| Compound | Symmetry | Case | Method | Remark | Result |
|---|---|---|---|---|---|
| Ca-alloyed SrTiO3 perovskite with 4 Ca on the Sr sublattice per 8 formula units | - | one quasi-random cell, (001) film at -2% biaxial strain, space group P42mc | LDA | not checked against measurements; for one orientation of the dopants | calculated electronic band gap 2.19 eV |
| periodic (110) heterostructure of rutile-structured TiO2 and SiO2 | - | 1 and 3 cation planes in turn, stress-free, space group Pmc21, the ideal rutile cell's axes a ≤ b, single domain at 0 K and fixed strain | LDA | the same calculation in r2SCAN+rVV10 missed its lab check; undoped rutile TiO2 comes out much too soft | smallest principal component of the static permittivity tensor 16.2; intermediate principal static relative permittivity 18.7; largest principal static dielectric constant 20.7 |
| bare α-Al2O3(0001) | - | surface Al atom (bonded to 3 O, and to Cl of the adsorbate; 0.2 Å above the adsorbate-free surface's top heavy atom; one of 3 alike) beside reacted SiHCl3 (split into Cl2HSi (on Al and O) and Cl (on Al)), coverage 0.73 per nm² | r2SCAN on r2SCAN+rVV10 geometries | other products may be lower | Al Bader charge (ground state) 2.46 e; QTAIM charge of Al in the presence of the core hole, including the hole's charge 2.89 e; initial-state Al 2p3/2 CLS range over like atoms (max − min) 0.34 eV |
| formation of the NbBr2⁺/O⁻ ion pair in electron collisions with free NbOBr2 molecules | - | - | r2SCAN-D4//ωB97X-D3(BJ) | not checked against measurements | reaction threshold energy from thermochemistry at 0 K 13.79 eV |
| gaseous TiCl⁺ | - | triplet, cation of: titanium monochloride | ωB97X-D3(BJ) | - | zero-point energy 0.031 eV; ωe 495 cm-1 |
| gaseous InI | - | name: indium monoiodide | B2GP-PLYP-D3(BJ)//ωB97X-D3(BJ) | not checked against measurements; probably a little low, as the bonds to iodine come out too short | electron affinity (vertical) 0.45 eV; anion VDE 0.62 eV |
| lone ruthenium adatom on a pseudomorphic Ir monolayer film on Cu(111) | - | - | r2SCAN+rVV10 | not checked against measurements; a lower route may have been missed; functionals disagree on its spin; the added element's arrangement is assumed | adatom migration barrier for hopping in the most favourable direction 0.570 eV |
| O-vacancy defect in an a-In-Zn-O film composition of In:Zn = 1:1 (atomic) | - | site-averaged | HSE06 (relaxed in HSE06) | a learned potential made the glass; not checked against measurements; the RPA puts such levels lower in energy; leaves out sites that trap nothing, so probably too deep for the whole film; some of its traps are shallow in r2SCAN, and may ionise in a larger cell | charge-state transition level (0/+2) under the CBM -0.24 eV; position of the +2/0 charge-state transition below the conduction band bottom, once each charge state has taken any downhill hop -0.38 eV; EC − ε(+2/0), both charge states at one site -0.10 eV |
| T-phase (P42/nmc) ZrO2 (101) film with 5 layers of metal ions and vacuum on both sides | - | indices for (a, b, c) = (3.6, 3.6, 5.2) Å, 2 H2O(ads) per 45 Å² on each side | one-shot HSE06 on r2SCAN+rVV10 orbitals and geometries | not checked against measurements; sensitive to the arrangement of H | ΔIP vs. bare film (bulk VBM reference, mean of both surfaces) -0.61 eV |
| reactant complex of the gas-phase abstraction Ru(PhEt)(chd) + CH3 → Ru(cyclo[C(CH2CH2)CHCHCHCHCH])(chd) + CH4 | - | doublet; PhEt: ethylbenzene, chd: 1,3-cyclohexadiene | ωB97X-D3(BJ) | - | distance between the C and H atoms whose bond is broken in the reaction 1.10 Å; carbon-hydrogen bond order from Mayer analysis for the bond that the reaction breaks 0.97; r(C–H) for the bond made in the reaction 4.75 Å; C-H Mayer bond order (bond formed by the reaction) 0.00 |
| β-gallium(III) oxide | C2/m | C interstitial, total magnetic moment 1 μB for q = -1 and 0 μB for q = -2 | HSE | the host also self-traps holes; from an extrapolated curve; such barriers missed their lab check, and real ones can be far lower | classical hole-capture energy barrier from the crossing of the configuration-coordinate curves, initial charge -2 1.91 eV |
| product complex of the gas-phase reaction Si(CH3)2(N(CH3)2)2 + cyclo[NHSiH2NHSiH2] → Si(CH3)2(N(CH3)2)(cyclo[NSiH2NHSiH2]) + HN(CH3)2 | - | singlet; second reactant: a molecular model of a silazane ring of two Si; surface modeled: silicon nitride | PW6B95-D3(BJ)//ωB97X-D3(BJ) | not checked against measurements; a structure keeps a stray imaginary mode | relative enthalpy ΔH at 298 K (isolated reactants taken as zero) -65.2 kJ/mol |
| bare Ru(0001) | - | reaction Ru(tmm)(CO)3 → Ru(tmm)(CO)2* + CO* (Ru(tmm)(CO)3 = tricarbonyl(trimethylenemethane)ruthenium) at a full inhibitor layer of trichloro(propyl)silane (bound by Si(nPr)Cl3 → SiC3H7Cl* + 2 Cl*; 1.3 per nm²), less one molecule per cell,, 1.57 nm² cell | r2SCAN+rVV10 | the inhibitors move aside, over an unknown barrier | qB(reacting C, TS) from Bader charge analysis 0.78 e |
| non-crystalline SiO2 with 4.1 surface OH groups per square nanometer | - | reaction C3H9OSi* + H* → C3H10OSi at a full inhibitor layer of (diethylamino)trimethylsilane (bound by SiMe3(NEt2) + H* → SiC3H9* + C4H11N; 2.8 per nm²), 1.45 nm² of surface per supercell | transition-state theory on HSE06-D3(BJ)//r2SCAN+rVV10 | r2SCAN+rVV10 missed its lab check on layers' densities and losses; a lower path may exist; an unconfirmed saddle; one patch of a glass that a learned potential made; the loss may only thin the layer; the slab has a lower form; with estimated vibrations | common logarithm of the net per-site reaction rate in s⁻¹ at 150 °C, competition from other reactions ignored -7.2; common logarithm of the net per-site reaction rate in s⁻¹ at 250 °C, competition from other reactions ignored -2.5; common logarithm of the net per-site reaction rate in s⁻¹ at 350 °C, competition from other reactions ignored 0.2; common logarithm of the net per-site reaction rate in s⁻¹ at 450 °C, competition from other reactions ignored 2.1 |
| rutile stannic oxide | P42/mnm | Ga-on-Sn substitution neighboring the H interstitial, q = 0 | r²SCAN | such values missed their lab check | initial-state chemical shift of the oxygen 1s binding energy for one atom 1.3 Å from the centre of the defect, referenced to the perfect lattice 1.39 eV; O 1s ΔBE (initial state, defective minus perfect crystal, 2-atom average at 1.9 Å from the defect center) -0.35 eV; O 1s ΔBE (initial state, defective minus perfect crystal, 2-atom average at 2.5 Å from the defect center) -0.30 eV; initial-state chemical shift of the oxygen 1s binding energy for one atom 2.8 Å from the centre of the defect, referenced to the perfect lattice 0.08 eV; initial-state chemical shift of the oxygen 1s binding energy for one atom 2.9 Å from the centre of the defect, referenced to the perfect lattice -0.24 eV; O 1s ΔBE (initial state, defective minus perfect crystal, 2-atom average at 3.4 Å from the defect center) 0.10 eV |
| Si0.5Ge0.5(100)-(2×1), with one H on each dimer atom | - | reaction GeH4 → GeH3* + H* (opening one of the surface's Si-Ge bonds), 1.22 nm² cell | rev-vdW-DF2//r2SCAN+rVV10 | r2SCAN+rVV10 missed its lab check on barriers; one random arrangement of the alloy | energy barrier with respect to the adsorbed state 1.90 eV; energy of the transition state with respect to the separated reactants 1.70 eV |